Simulation summary

rearranged form of amorphous SiO2 with F, one impact of a neutral 25 eV H atom, incident along the normal, on a line that passes 0.56 Å from F 1.4 Å below the top and 0.92 Å from Si 2.3 Å below the top, slab at 0 K, depths below the host's highest atom, negative above it / r²SCAN molecular dynamics (remark: one trajectory, not a mean; a learned potential made the glass) / projectile–nearest-atom separation at 0.1 fs: 2.85 Å / projectile–nearest-atom separation at 1 fs: 2.23 Å / projectile–nearest-atom separation at 2 fs: 1.63 Å / projectile–nearest-atom separation at 2.9 fs: 1.07 Å / projectile–nearest-atom separation at 3.9 fs: 0.68 Å / projectile–nearest-atom separation at 5.1 fs: 1.02 Å
Cl-terminated Si(100)-(2×1) (one Cl per dimer atom), one impact of a neutral 25 eV Xe atom, normal incidence, aim point 0.1 Å from the highest-lying Si, line–atom distances 0.75 Å (Cl, 1.9 Å above top) and 0.10 Å (Si, at top), 0 K slab, depth = distance below the highest host atom, negative when above / r²SCAN molecular dynamics (remark: one trajectory, not a mean) / projectile–nearest-atom separation at 63.2 fs: 2.93 Å / projectile–nearest-atom separation at 81.3 fs: 2.90 Å / projectile–nearest-atom separation at 201.2 fs: 3.13 Å / projectile–nearest-atom separation at 363.2 fs: 3.05 Å / projectile–nearest-atom separation at 459.2 fs: 3.98 Å / projectile–nearest-atom separation at 579.2 fs: 4.40 Å
β polymorph of Si3N4 with 6.0 NH2 and 6.0 NH per nm² on its (0001) facet, one impact of a neutral 25 eV Ar atom, normal incidence, aimed 0.1 Å from the highest Si atom, on a line passing 0.52 Å from H 0.9 Å above the top and 0.98 Å from N at the top, slab at 0 K, depth measured below the host's highest atom, negative above it / r²SCAN molecular dynamics (remark: one trajectory, not a mean) / projectile–nearest-atom separation at 44.5 fs: 1.89 Å / projectile–nearest-atom separation at 46.9 fs: 1.89 Å / projectile–nearest-atom separation at 87.7 fs: 2.49 Å / projectile–nearest-atom separation at 118.4 fs: 2.76 Å / projectile–nearest-atom separation at 133.1 fs: 2.72 Å / projectile–nearest-atom separation at 163.2 fs: 3.26 Å
single-layer WSe2 nanosheet, one impact of a neutral 25 eV H atom, θin = 0°, aimed 0.1 Å from the uppermost W atom along a line 1.84 Å and 1.87 Å from top Se atoms, surface at 0 K, depth below the host's top atom, negative if above / r²SCAN molecular dynamics (remark: one trajectory, not a mean) / projectile–nearest-atom separation at 5.4 fs: 0.82 Å / projectile–nearest-atom separation at 6.5 fs: 1.23 Å / projectile–nearest-atom separation at 7.4 fs: 1.67 Å / projectile–nearest-atom separation at 8.3 fs: 1.76 Å / projectile–nearest-atom separation at 10.2 fs: 2.47 Å / projectile–nearest-atom separation at 11.1 fs: 2.96 Å